DFT results

| crystal | symmetry | system | functional | remark | result |
|---|---|---|---|---|---|
| 2H-SiC | - | neutral Si_C, C-rich chemical potentials, 36 atoms per supercell, biaxial ε∥ = -0.75% in (0001) | RPBE | doubtful: it includes the strain energy of another functional's geometry | E_f 5.42 eV |
| cubic InTe | Fm-3m, No. 225 | (001) surface plane, film thickness 15.4 Å | PBEsol | doubtful | specific surface energy 0.30 J/m^2 |